DFT results

Compound & Symmetry & System & Method & Directionally averaged hole effective mass (harmonic mean) [m0] \\
\hline
orthorhombic MgSnTa$_2$O$_8$ & Amm2 & (010)-plane biaxial strain: -0.5% & DFT (r2SCAN) & 1.513 \\